six-coordinate site of α-AlF3(01-12), reaction Al(CO)* + 3 F* → Al vacancy + AlF3(CO)(g) at a top Al atom (originally bonded to 6 F), 1.92 nm² surface cell
functional: ωB97M-V//r2SCAN+rVV10
remark: not checked against measurements; a state may be metastable
desorption energy of the etch product: 5.18 eV